GeSi (R3m), (112̄0) plane strained biaxially by +1%
functional: PBEsol
harmonic average of the effective mass of holes over crystal directions: 0.117 m₀
strain energy per atom: 2.415 meV atom⁻¹
half-trace of the in-plane stress tensor (compression negative): 1.793 GPa